First-principles data

compound  space group  functional  theoretical smallest direct gap [eV]
Sr$_2$SnTiO$_6$  Pmm2  HSE03  4.345